Calculated properties

compound, symmetry, case, method, remark, IP [eV]
LiBaBi, "P6₃/mmc, No. 194", "(112̄0) slab, 9.9 Å film", PBEsol, -, 3.10
AlIn₂Se₃, "P1, No. 1", "atomically thin sheet, 1 layer", rev-vdW-DF2, -, 6.18
ZnGePAs, "Cc, No. 9", "(010) slab, 7.8 Å film", HSE06, -, 5.63
trirutile zinc tantalate, -, "(001) slab, 18.3 Å film", OFR2, -, 7.00
ZnInPS, "R3m, No. 160", "(112̄0) slab, 16.0 Å film", HSE06, -, 5.86
K₂HF, "R3̄m, No. 166", "(101̄0) slab, 6.7 Å film", PBEsol, -, 2.76
CsTiSeS2, P-1, "(110) surface, 3.4 Å film", LDA, -, 3.37
Cu2ZnBr4, I-42m, "(101) surface, 5.0 Å film", HSEsol, -, 6.67
La₂Pt₂SbP, "P3m1, No. 156", "(112̄0) slab, 4.4 Å film", PBEsol, -, 3.37
potassium hydrogen selenite, "P1̄, No. 2", "(001) slab, 11.7 Å film", PBEsol, -, 5.43
ZrPdGe, "P2₁/m, No. 11", "(010) slab, 3.9 Å film", PBEsol, -, 4.50
Cu2HgGeS2Te2, Fmm2, "(110) surface, 8.7 Å film", LDA, "doubtful: the cells may differ in a second way, such as a distortion that only some of them made, so their differences needn't come from the stated change", 4.81
BaIrPtO₆, "P312, No. 149", "(112̄0) slab, 10.6 Å film", HSE06, -, 6.19
BaLaNO, Pca21, "(010) surface, 8.6 Å film", r²SCAN+rVV10, -, 1.67
Zr4S7Se, Cm, "sheet, 1 layer", TASK, -, 6.76
strontium telluride, "P6₃/mmc, No. 194", "(101̄0) slab, 8.0 Å film", PBEsol+D3(BJ), -, 5.01